Calculated properties

Al2B2N3P (#187) | PBE+D3(BJ) | effective mass of electrons 0.24 mₑ
Ba3ZrSn2O9 (P4/mmm) | GGA-PBEsol | effective mass of electrons 0.26 mₑ
ZrHfSiGeO8 (#8) | r²SCAN (remark: doubtful) | effective mass of electrons 1.02 mₑ
Ge5SiN8 (#166) | GGA-PBEsol | effective mass of electrons 0.40 mₑ
titanium dioxide (#62), +2.25% shear strain between [100] and [010] | r²SCAN | effective mass of electrons 2.33 mₑ; vs experiment: unstrained TiO2 (anatase, I41/amd): electron mass 1 m_e (approximate)
B4N3P (#38) | vdW-DF-cx | effective mass of electrons 0.33 mₑ
AlB3N3P (#25) | r2SCAN+D3(BJ) (remark: doubtful) | effective mass of electrons 0.56 mₑ
V4BiAgO12 (#2) | GGA-PBE (remark: doubtful) | effective mass of electrons 3.29 mₑ
Ba4TeSe3 (#221) | DFT-LDA | effective mass of electrons 0.33 mₑ
MoW3Te8 (#187), +1.2% uniaxial strain along [11-20] | rev-vdW-DF2 (remark: doubtful) | effective mass of electrons 0.48 mₑ
ZnSc2O4 spinel | GGA-PBE | effective mass of electrons 0.42 mₑ
AgH4GaO4 (P2/m) | PBE+D3 | effective mass of electrons 0.36 mₑ
ScLaSi2O7 (#5), at 16 GPa | GGA-PBE | effective mass of electrons 2.21 mₑ
MoWS2Se2 (#156), -2.4% biaxial strain in the (0001) plane | PBE+D3(BJ) | effective mass of electrons 0.66 mₑ
InBN2 (P3m1), on the lattice of GaBN2 | GGA-PBEsol | effective mass of electrons 0.31 mₑ
CaBe3O4 (#121) | r²SCAN | effective mass of electrons 0.50 mₑ
Al3Ga2P5 (#160) | r²SCAN | effective mass of electrons 0.35 mₑ
BiCuTeCl2 (#63) | r2SCAN+D3(BJ) | effective mass of electrons 0.38 mₑ
MoBaS4 (#88), -3% uniaxial strain along [001], other dimensions held | r²SCAN | effective mass of electrons 1.24 mₑ
Sc2AsPO8 (#119) | optB88-vdW (remark: doubtful) | effective mass of electrons 0.92 mₑ
Al5P2As2Sb (R3m) | DFT-LDA | effective mass of electrons 0.33 mₑ
scandium tantalate (#115) | GGA-PBEsol (remark: doubtful) | effective mass of electrons 0.64 mₑ
Au3TaS2Te2 (Cmm2) | DFT-LDA | effective mass of electrons 0.25 mₑ
GaB2PAs2 (P3m1) | r²SCAN | effective mass of electrons 0.32 mₑ